TlSc3S5 (Pnma) was studied in r2SCAN+rVV10, where its magnetic moment equals 0.00 μB/atom.
tetragonal K2Ba2Zr2Nb10O17F2 (I4/mmm) was studied in DFT (r2SCAN), where its ρ equals 6.07 g/cm3, its energy of cohesion equals 6.53 eV/atom and its electronic DOS g(E_F) equals 0.19 per eV per atom.
Within DFT (r2SCAN), monoclinic Sr2BiSbO6 (P21/c) is found to have a magnetic moment of 0.00 μB/atom.
monoclinic IrMo17S36 (Cm) was studied in HSE06+D3 (remark: the magnetic order is undecided), where its maximum local moment m_max equals 0.20 μB and its spontaneous magnetization equals 0.01 T.
Within r2SCAN+rVV10, tetragonal MgIn2SnSb4 (I-42m) is found to have a ρ of 5.17 g/cm3, an E_hull (compound itself excluded from the hull) of 10 meV/atom and an energy of cohesion of 2.90 eV/atom.
Within r2SCAN+rVV10, the (100) surface of LiNdCl4 (I41/a) (remark: perhaps lowered by a distortion) is found to have a specific surface energy of 0.34 J m-2.
orthorhombic KTa2W4N8 (Pmm2) was studied in DFT (r2SCAN), where its formation energy from the elements equals -0.74 eV/atom.
monoclinic KTi2S4 (201) (P21/m) (slab: large) was studied in DFT (r2SCAN), where its adsorption energy E_ads of H at the r2SCAN level equals 0.33 eV, its r2SCAN-calculated adsorption energy E_ads for OH equals -0.45 eV and its E_ads(H) − E_ads(OH) (r²SCAN) equals 0.77 eV.
Within HSE06+D3, Ge3Se5F2 (P21) is found to have a calculated min. direct gap of 2.47 eV, a calculated E_gap with SO coupling of 2.29 eV, a ρ of 4.59 g/cm3 and an E_hull (compound itself excluded from the hull) of 24 meV/atom.
hexagonal LaB2 (P6/mmm) was studied in DFT (r2SCAN), where its calculated bandgap equals 0.00 eV.
orthorhombic La2SiSb (Cmcm) was studied in DFT (r2SCAN), where its average volume per atom equals 31.3 Å3/atom.
orthorhombic ZrGeSi (041) (Cmcm) was studied in DFT (r2SCAN), where its electron work function equals 4.61 eV.
CaY4Sb4Te (I4/mmm) was studied in DFT (PBEsol), where its compression modulus equals 60 GPa.
rhombohedral LaScS2 (R-3m) was studied in DFT (r2SCAN), where its calculated bandgap equals 0.00 eV.
Within RPBE, monoclinic Pd5AgAu3In (001) (C2/m) (remark: on the Pd3Au side of (001), nearest to Pd) is found to have an activation barrier E_a for dissociating gaseous O2 on the surface, calculated with the RPBE functional of 0.86 eV, a RPBE energy barrier for O2 dissociation from the molecularly adsorbed state of 1.04 eV, a RPBE transition-state energy for O2 dissociation of 0.86 eV and a final-state energy E_FS for O2 dissociation (adjacent fragments, RPBE) of -0.33 eV.
cubic Al2Si2O7 (Fd-3m) was studied in DFT (r2SCAN), where its average volume per atom equals 8.3 Å3/atom.
hexagonal BaAg2Al3 (10-10) (P6/mmm) was studied in DFT (r2SCAN), where its specific surface energy equals 0.75 J m-2.
rhombohedral Co2Pt3 (R-3m) was studied in DFT (r2SCAN), where its maximum local moment m_max equals 2.14 μB, its spontaneous magnetization equals 0.00 T, its modulus of the electron spin polarization P(E_F) equals 0.00 % and its energy of the lowest non-ferromagnetic order relative to the ferromagnetic state equals -8 meV per magnetic atom.
The (001) surface of La3InAs3 (P4/nmm) (slab: large) was studied in BEEF-vdW, on RPBE's structures, where its energy of adsorption E_ad of hydrogen at the BEEF-vdW level equals 0.07 eV, its E_ads of CO (BEEF-vdW) equals -0.41 eV and its hydrogen adsorption energy minus CO adsorption energy calculated with the BEEF-vdW functional equals 0.48 eV.
Within DFT (r2SCAN), monoclinic Ni2GeSi (10-1) (P21/m) (spin-unpolarized) is found to have a specific surface energy of 1.66 J m-2.
orthorhombic Cd5(SH)S4Cl (Pmn21) was studied in HSE06+D3, where its formation energy from the elements equals -0.74 eV/atom.
Within r2SCAN+rVV10, rhombohedral Pd2CuAg (R-3m) is found to have a formation energy from the elements of -0.07 eV/atom.
Within DFT (r2SCAN), cubic LiMg2Pd (Fm-3m) is found to have a magnetic moment of 0.00 μB/atom.
rock salt yttrium nitride was studied in r2SCAN+rVV10, where its magnetic moment equals 0.00 μB/atom.
tetragonal Li8Cu7In16S32 (P-4) (spin-unpolarized) was studied in DFT (r2SCAN), where its ρ equals 3.99 g/cm3, its energy of cohesion equals 3.61 eV/atom and its electronic DOS g(E_F) equals 0.28 per eV per atom.
Within DFT (r2SCAN), tetragonal Ag16Ga8AlB7O32 (101) (I-4) is found to have a specific surface energy of 0.56 J m-2.
Fe4Ge(BO3)4(SO4)2 (P-3) was studied in r2SCAN+U+rVV10, where its shear modulus equals 60 GPa and its elastic modulus equals 145 GPa.
Within r2SCAN+rVV10, monoclinic BaCa7N4 (P21/m) is found to have an average volume per atom of 23.9 Å3/atom.
A native O interstitial (O_i) in tetragonal BaCu2O2 (I41/amd) was studied in DFT (r2SCAN), where its single-atom oxygen binding energy in the host equals 0.64 eV, its ΔV on adding one O atom equals 4.6 Å3, its net cell magnetic moment change ΔM for one added O atom equals 0.00 μB and its magnitude of the relaxation volume of a single O interstitial equals 4.6 Å3.
Within G0W0 from r2SCAN, orthorhombic Ba3AlO3NHF (Pnma) is found to have a quasi-particle gap from single-shot GW of 5.62 eV.
monoclinic SmRhO3 (P21/m) was studied in hybrid DFT (HSE06) (remark: 4f levels left out), where its calculated min. direct gap equals 2.58 eV and its calculated E_gap with SO coupling equals 2.56 eV.
trigonal Y4HfN5 (P-3m1) was studied in DFT (r2SCAN), where its ρ equals 7.19 g/cm3, its E_hull (compound itself excluded from the hull) equals 52 meV/atom, its energy of cohesion equals 6.61 eV/atom and its electronic DOS g(E_F) equals 0.12 per eV per atom.